Calculated properties

## orthorhombic O4 Si1 Ti1 in Cmmm
PET-MAD-S 1.6 (machine-learned potential) results
lowest zone-centre optic mode frequency (negative when imaginary): 107.2 cm^-1

## rhombohedral Bi2Se3 in R-3m, at 1.5 GPa
GFN1-xTB (tight binding) results
lowest zone-centre optic mode frequency (negative when imaginary): 47.57 cm^-1

## monoclinic ordered Sn₀.₅Ge₀.₅SSe in Pm
PET-OMAD-S+D3(BJ) (machine-learned potential) results
lowest zone-centre optic mode frequency (negative when imaginary): 79.83 cm^-1

## Sr3CdF8 in Pm-3m
PET-MAD-S 1.6 (machine-learned potential) results
lowest zone-centre optic mode frequency (negative when imaginary): 51.60 cm^-1